rVV10 gives CrPd8 [I4/mmm] (spins alternating (001) planes) (remark: doubtful: it includes the strain energy of another functional's geometry) an E − E(FM start) of -24.57 meV per Cr atom.
HSE06 hybrid DFT predicts that CrHfF6 [I4/mmm, no. 139] (spins alternating (101) planes) (remark: doubtful: it includes the strain energy of another functional's geometry) has an E − E(FM start) of -2.74 meV per Cr atom.
TM gives CrGaSe3 [P21/m] (spins alternating (010) planes) (remark: doubtful: it includes the strain energy of another functional's geometry) an E − E(FM start) of -10.53 meV per Cr atom.
r2SCAN meta-GGA gives Sb2CrO2S3 [I4/mmm] (spins alternating (001) planes) (remark: doubtful: it includes the strain energy of another functional's geometry) an E − E(FM start) of 8.16 meV per Cr atom.